Computed values

tetragonal Ir2Ni4Al2C in P4/mmm, No. 123
functional: GGA-PBEsol
cell volume per atom: 11.6 Å^3/atom

rhombohedral LiIr2AgO6 in R3, No. 146, uniaxially strained by +1% along [11-20]
functional: GGA-PBEsol
calculated VBM–CBM gap: 0.00 eV